Computed values

At the HSE06 ΔSCF on r2SCAN+rVV10 geometries level, an S atom (in C2H5S; bonded to C, and to Al of the surface; accepting an H bond from O) of reacted EtSH (split into C2H5S (on Al) and H (on O)) on bare, unpassivated (1-102) surface of the α polymorph of Al2O3 (adsorbed at an areal density of 0.82/nm²) (remark: its lab check passed, but had no case like this; other products may be lower) shows a S 2p3/2 binding energy (referenced to the vacuum level of the adsorbate-free surface, calibrated to one measured line) of 166.66 eV.